First-principles data

* HfO2(001) (monoclinic, clean surface), surface Hf atom (bonded to 6 O, and to S of the adsorbate; 1.0 Å below the adsorbate-free surface's top heavy atom) beside reacted EtSH (split into C2H5S (on Hf) and H (on O)), at a coverage of 0.95/nm²: PBEsol ΔSCF on r2SCAN+rVV10 geometries (remark: its lab check passed, but had no case like this; the surface is metastable, as it has a lower form; its calibration, in a metal, may not carry over; other products may be lower; less sure for a transition metal in a compound) Hf 4f7/2 XPS binding energy referred to the vacuum level of the surface before adsorption and calibrated to a single measured peak 21.90 eV